First-principles data

Formula  Symmetry  Case  Functional  Remark  Result
KTlRhMo2O3(PO4)3  P21/m  -  r2SCAN+U  -  mass per unit volume 4.64 g/cm3
Ti8Si  Cmmm  -  DFT-r2SCAN  the magnetic order is undecided  maximum atomic magnetic moment μ_max 0.88 μ_B; μ_0M_s 0.02 T; abs((N_↑ − N_↓)/(N_↑ + N_↓)) at EF 26 %
monoclinic Li2FeSiO4  P21/c  -  r2SCAN+U  -  B0 96 GPa
Bi2MnHfS6  P21/c  -  r2SCAN+rVV10  -  maximum atomic magnetic moment μ_max 4.30 μ_B; μ_0M_s 0.00 T; min(E_non-FM) − EFM -9 meV per magnetic atom
Ta4O5  I41/amd  -  DFT-r2SCAN  -  mean atomic volume 12.2 A^3/atom
SrLaFeReO6  P4/mmm  -  the RPA on the spins' coupling (on r2SCAN+U's orbitals)  -  RPA energy gain of ferromagnetic over antiparallel alignment -379 meV per magnetic atom
ZnTiN2  P21/c  no spin  DFT-r2SCAN  -  mean atomic volume 11.4 A^3/atom
Ni2CoMoO6  C2/m  -  r2SCAN+U  -  net magnetization 0.00 μ_B/atom
(11-20) MoRe7Fe4 surface  R3m  -  DFT-r2SCAN  -  surface energy γ 2.92 J/m^2
InO  I4/mmm  -  the learned potential PET-MAD, at its own relaxed structure and not DFT's  -  volume after relaxation with a machine learning potential 14.38 A^3/atom; MLIP formation energy (MLIP-relaxed structures) -1.436 eV per atom; ML-potential decomposition energy (negative if stable, all structures relaxed with the same potential) 109 meV atom⁻¹
Li2YFe3Te6  P-31m  -  DFT-r2SCAN  -  maximum atomic magnetic moment μ_max 3.45 μ_B; μ_0M_s 0.00 T; abs((N_↑ − N_↓)/(N_↑ + N_↓)) at EF 0.00 %; min(E_non-FM) − EFM -58 meV per magnetic atom
Al2As3F15  P31m  -  DFT-HSE06  -  calculated Eg 7.13 eV
ScZrF7  Cmcm  (010) surface  r2SCAN+rVV10  -  surface energy γ 0.37 J/m^2
Mn4Ni3As4  P-43m  -  DFT-r2SCAN  -  mean atomic volume 15.3 A^3/atom
RhVO4  Cmmm  -  DFT-r2SCAN  -  maximum atomic magnetic moment μ_max 0.39 μ_B; μ_0M_s 0.04 T; abs((N_↑ − N_↓)/(N_↑ + N_↓)) at EF 55 %; min(E_non-FM) − EFM 6 meV per magnetic atom
CuSn(OH)6  P-1  -  r2SCAN+rVV10  -  mass per unit volume 4.12 g/cm3; formation energy with respect to competing phases 17 meV atom⁻¹; cohesive energy 3.97 eV per atom